According to r²SCAN, Sc₂GeSe (space group Cmcm) has a calculated band gap of 0.00 eV. At the GGA-PBEsol level, Al₂InGa₅As₇Sb (space group Pm) (+0.5% uniaxial deformation along [001]) shows a calculated band gap of 0.00 eV. According to PBEsol+DMFT, Sc₄Pt₂PdNi (space group R3̄m) has a calculated band gap of 0.00 eV. At the PBEsol+DMFT level, Mg₂Al₂FeS₆ (space group C2/m) shows a calculated band gap of 1.11 eV. According to r2SCAN+D4, C₄H₄N₈O₂ (space group P2₁/c) (P = 6 GPa) has a calculated band gap of 2.16 eV. At the GGA-PBEsol level, Cu₆TaVTe₈ (space group P4̄m2) ((110) plane strained biaxially by +3%) shows a calculated band gap of 0.55 eV. According to r2SCAN-L, hexagonal Sb2Te (space group P-3m1) (+3% shear strain between [11-20] and [1-100]) has a calculated band gap of 0.00 eV. At the r²SCAN level, KAlTe₂ (space group Cccm) shows a calculated band gap of 1.99 eV.